Calculated properties

crystal; space group; case; theory; remark; result
Sr2ZnSbP; Cmc21; electrons; HSE06 with spin–orbit coupling; -; "Seebeck coefficient at 300 K (doping 1e+18 per cm³) -490 μV/K; Seebeck coefficient at 300 K (doping 1e+19 per cm³) -294 μV/K; Seebeck coefficient at 300 K (doping 1e+20 per cm³) -112 μV/K; Seebeck coefficient at 300 K (doping 1e+21 per cm³) -15 μV/K"
DyAsS; Pnma, #62; p-type transport; r2SCAN with spin–orbit coupling; The undoped crystal's own electrons and holes change the coefficient by 10 μV/K or more up to 10¹⁹ per cm³ at 300 K, up to 10¹⁹ at 600 K and up to 10²⁰ at 900 K, and the second set's often at heavier doping and lower temperature too. Those values, of which some even have their sign reversed, hang on the gap, and on giving electrons and holes the same relaxation time. r2SCAN usually makes a gap too narrow. In the DFT code and without spin-orbit coupling, HSE06 gives these bands a gap of 0.03 eV; "Seebeck coefficient at 300 K (doping 1e+18 per cm³) -55 μV/K; Seebeck coefficient at 300 K (doping 1e+19 per cm³) 119 μV/K; Seebeck coefficient at 300 K (doping 1e+20 per cm³) 19 μV/K"
tetragonal double perovskite Ba2HoTaO6; -; p-type transport; HSE06; -; "Seebeck coefficient at 300 K (doping 1e+18 per cm³) 763 μV/K; Seebeck coefficient at 300 K (doping 1e+19 per cm³) 564 μV/K; Seebeck coefficient at 300 K (doping 1e+20 per cm³) 367 μV/K; Seebeck coefficient at 300 K (doping 1e+21 per cm³) 175 μV/K"
RbY(SeO3)Cl2; P-1, #2; free carriers (electrons); r2SCAN with spin–orbit coupling; The electrons are so heavy that they may hop rather than move in bands, which the calculation assumes; "Seebeck coefficient at 300 K (doping 1e+18 per cm³) -749 μV/K; Seebeck coefficient at 300 K (doping 1e+19 per cm³) -550 μV/K; Seebeck coefficient at 300 K (doping 1e+20 per cm³) -352 μV/K; Seebeck coefficient at 300 K (doping 1e+21 per cm³) -158 μV/K"
C18H12N6O4Zn; C2, #5; free carriers (electrons); HSE06 with spin–orbit coupling; The electrons are so heavy that they may hop rather than move in bands, which the calculation assumes; "Seebeck coefficient at 300 K (doping 1e+18 per cm³) -697 μV/K; Seebeck coefficient at 300 K (doping 1e+19 per cm³) -499 μV/K; Seebeck coefficient at 300 K (doping 1e+20 per cm³) -301 μV/K; Seebeck coefficient at 300 K (doping 1e+21 per cm³) -100 μV/K"
BaMgS2; Pmmn, #59; p-type transport; HSE06 with spin–orbit coupling; -; "Seebeck coefficient at 300 K (doping 1e+18 per cm³) 473 μV/K; Seebeck coefficient at 300 K (doping 1e+19 per cm³) 284 μV/K; Seebeck coefficient at 300 K (doping 1e+20 per cm³) 155 μV/K; Seebeck coefficient at 300 K (doping 1e+21 per cm³) 104 μV/K"
Ag4HgGe2S7; Cc, #9; free carriers (electrons); HSE06 with spin–orbit coupling; -; "Seebeck coefficient at 300 K (doping 1e+18 per cm³) -285 μV/K; Seebeck coefficient at 300 K (doping 1e+19 per cm³) -116 μV/K; Seebeck coefficient at 300 K (doping 1e+20 per cm³) -31 μV/K"
La5YN6; C2/m, #12; free carriers (electrons); r2SCAN with spin–orbit coupling; The undoped crystal's own electrons and holes change the coefficient by 10 μV/K or more up to 10¹⁸ per cm³ at 300 K, up to 10¹⁹ at 600 K and up to 10²⁰ at 900 K, and the second set's often at heavier doping and lower temperature too. Those values hang on the gap, and on giving electrons and holes the same relaxation time. r2SCAN usually makes a gap too narrow. HSE06 gives these bands a gap of 0.74 eV; "Seebeck coefficient at 300 K (doping 1e+18 per cm³) -423 μV/K; Seebeck coefficient at 300 K (doping 1e+19 per cm³) -251 μV/K; Seebeck coefficient at 300 K (doping 1e+20 per cm³) -94 μV/K; Seebeck coefficient at 300 K (doping 1e+21 per cm³) -24 μV/K"